Formula; Space group; System; Theory; Remark; Formation energy [eV]
tetragonal Ti₅TaSb₂; P-4m2, tetragonal; Ta_Ti× (site 1 of 2), supercell size: 32 atoms, reference: pure elements; mBEEF; doubtful: it includes the strain energy of another functional's geometry; 0.4
monoclinic Hf₅Nb₃CN₇; Pm, monoclinic; V_Nb× (site 2 of 3), supercell size: 32 atoms, reference: pure elements; DFT (r2SCAN); -; 1.6
orthorhombic AuCu₄Sn₃; Pmm2, orthorhombic; V_Sn× (site 1 of 3), supercell size: 32 atoms, reference: pure elements; hybrid DFT (HSE06); doubtful: it includes the strain energy of another functional's geometry; 1.6
rhombohedral Y₃In₄; R-3, rhombohedral; V_In× (8-fold site), 28-atom supercell, Y-rich conditions; r2SCAN+SOC; doubtful: it includes the strain energy of another functional's geometry; 0.3
orthorhombic Nb₈Al; Fmmm, orthorhombic; V_Al×, 36-atom supercell, Al-rich conditions; DFT (r2SCAN); -; 3.7
tetragonal BaPtAl₆; P4/mmm, tetragonal; Ptᵢ×, supercell size: 32 atoms, reference: pure elements; hybrid DFT (HSE06); doubtful: it includes the strain energy of another functional's geometry; -1.1
orthorhombic In₃Al₃P₂As₄; C222, orthorhombic; V_Al× (next to 4 As), supercell size: 24 atoms, reference: pure elements; PBEsol+D3; doubtful: it includes the strain energy of another functional's geometry; 3.8
In6N2PAs3; P1; neutral P-on-As antisite (site 2 of 3), 24-atom cell, from the pure elements; r2SCAN-L; doubtful: it includes the strain energy of another functional's geometry; 0.0
trigonal Ag₈CuIn₃; P3m1, trigonal; Ag_Cu×, supercell size: 48 atoms, reference: pure elements; SG4; doubtful: it includes the strain energy of another functional's geometry; -0.7
tetragonal Ca₂Cu₄PtGe₃; P-4m2, tetragonal; V_Ge× (4-fold site), supercell size: 30 atoms, reference: pure elements; DFT (PBEsol); doubtful; 1.9
triclinic Pb₆SSe₄Te; P1, triclinic; Te_Se× (site 4 of 4), supercell size: 36 atoms, reference: pure elements; DFT (r2SCAN); -; 0.5
AuGaTe2; I-42d; neutral Au vacancy, 32-atom cell, from the pure elements; AM05; doubtful: it includes the strain energy of another functional's geometry; -0.4
UNi5; F-43m; neutral U-on-Ni antisite (6-fold site), 24-atom cell, Ni-rich; r2SCAN+rVV10; -; 3.0
monoclinic YZr₅N₆; C2/m, monoclinic; Hᵢ×, supercell size: 36 atoms, reference: pure elements; WC; doubtful: it includes the strain energy of another functional's geometry; 1.1
IrCuO4; I41md; neutral O vacancy (next to 1 Cu and 2 Ir), 24-atom cell, from the pure elements; MACE-MPA-0 (machine-learned potential); -; 2.4
tetragonal YMo₂Si₂C; P4/mmm, tetragonal; V_Y×, supercell size: 48 atoms, reference: pure elements; SevenNet-0 (machine-learned potential); -; 4.1
Rb3NaRu2O8; P-3m1; neutral Na interstitial, 28-atom cell, from the pure elements; r2SCAN+rVV10; -; -1.2
rhombohedral MgZn₇O₈; R3m, rhombohedral; V_O× (site 4 of 8), supercell size: 48 atoms, reference: pure elements; r2SCAN+rVV10; doubtful: it includes the strain energy of another functional's geometry; 4.3
tetragonal Ba₂AuTe₂F₂; P-4m2, tetragonal; V_Ba×, supercell size: 28 atoms, reference: pure elements; mBEEF; doubtful: it includes the strain energy of another functional's geometry; 5.6
tetragonal FeNi₇; P4/mmm, tetragonal; V_Fe×, 32-atom supercell, Fe-rich conditions; DFT (r2SCAN); -; 2.1
tetragonal Zr₄CuP; P4/mcc, tetragonal; Zr_Cu×, supercell size: 24 atoms, reference: pure elements; MACE-MPA-0 (machine-learned potential); -; 1.4
Mg3Cd3Zn2S8; P-4; neutral Zn vacancy (site 1 of 2), 32-atom cell, from the pure elements; WC; doubtful: it includes the strain energy of another functional's geometry; 4.6
orthorhombic Ge₃Si; Cmcm, orthorhombic; Si_Ge× (next to 4 Ge), 32-atom supercell, Ge-rich conditions; hybrid DFT (HSE06); doubtful: it includes the strain energy of another functional's geometry; 0.0
orthorhombic Ca₅InGa₂; Fmmm, orthorhombic; Caᵢ×, supercell size: 32 atoms, reference: pure elements; hybrid DFT (HSE06); doubtful: it includes the strain energy of another functional's geometry; 1.1